{"formula": "NbPtSe₄", "sg": "#10", "case": "fixed VPtSe₄ cell", "xc": "PBE+D3(BJ)", "N(E) within ~0.2 eV of EF [states/eV per atom]": 0.631}
{"formula": "CuSnO₂", "sg": "#99", "xc": "rev-vdW-DF2", "remark": "doubtful", "N(E) within ~0.2 eV of EF [states/eV per atom]": 0.361}